DFT results

SrEuPd2As2 (Imm2, orthorhombic) by MACE-MPA-0 (machine-learned potential) → enthalpy of formation -1.00 eV atom⁻¹